Calculated properties

Within DFT (r2SCAN), RhRuHfSc in P4mm is found to have a Bader partial charge averaged over Sc sites of 1.56 e, a Bader partial charge averaged over Hf sites of 1.61 e, a Bader partial charge averaged over Ru sites of -1.61 e and a Bader partial charge averaged over Rh sites of -1.55 e.
Within r²SCAN+rVV10, C12H10N2 in Pc is found to have an energy above hull (E_hull) of 220 meV/atom, a cohesive energy (E_coh) of 5.18 eV/atom and a crystallographic density Dx of 1.33 g/cm^3.
Within DFT (r2SCAN), K2Cu(SO4)2·6H2O in P21/c is found to have a stiffness coefficient c11 of 45.5 GPa, a stiffness coefficient c12 of 19.7 GPa, a stiffness coefficient c13 of 24.1 GPa, a stiffness coefficient c22 of 40.8 GPa, a stiffness coefficient c23 of 16.2 GPa and a stiffness coefficient c33 of 39.9 GPa.
In2FeZr6 in P-62m was studied in DFT (r2SCAN), where its Zr 4d PDOS at EF (states/eV/Zr atom) equals 0.85, its Fe 3d PDOS at EF (states/eV/Fe atom) equals 0.55, its In 5s PDOS at EF (states/eV/In atom) equals 0.023 and its In 5p PDOS at EF (states/eV/In atom) equals 0.29.